cubic Nb₂CrMn (space group No. 225); DFT-r2SCAN (remark: without LO-TO splitting); highest phonon wavenumber at q = 0 (without LO–TO splitting) 270 cm-1
KAuTe (space group F-43m); optB88-vdW (remark: without LO-TO splitting); highest phonon wavenumber at q = 0 (without LO–TO splitting) 152 cm-1
monoclinic K₂HfCl₂I₄ (space group No. 12); DFT-r2SCAN (remark: without LO-TO splitting); highest phonon wavenumber at q = 0 (without LO–TO splitting) 295 cm-1
orthorhombic CuGe₂Bi₃ (space group No. 44); DFT-r2SCAN (remark: without LO-TO splitting); highest phonon wavenumber at q = 0 (without LO–TO splitting) 198 cm-1